Calculated properties

Q: What does r2SCAN+U give for monoclinic Cr2F5 (chromium(II,III) fluoride) (C2/c)?
A: The Cr 3d electron count per atom (filled states) is 4.0, the normalized first moment of the occupied Cr 3d projected density of states about the VBM is -2.72 eV, the F 2p electron count per atom (filled states) is 5.6 and the normalized first moment of the occupied F 2p projected density of states about the VBM is -5.83 eV.

Q: What does DFT (r2SCAN) give for monoclinic Ba3 In3 Mg1 (C2/m)?
A: The mean Ba Bader volume is 34.2 Å³, the mean Mg Bader volume is 14.5 Å³ and the mean In Bader volume is 49.9 Å³.

Task: estimate the DFT (r2SCAN) result for orthorhombic Ca3 O7 Sn2 (Cmc2_1).
Answer: splitting of the top two valence bands 0.00 eV

Q: What does r2SCAN+rVV10 give for Th3P4-type Th3As4?
A: The modulus of rigidity is 57.5 GPa, the Young's modulus E is 146 GPa, the Poisson's ratio is 0.27, the crystal density is 9.47 g/cm³, the bulk modulus under hydrostatic loading is 105 GPa and the universal elastic anisotropy index is 0.02.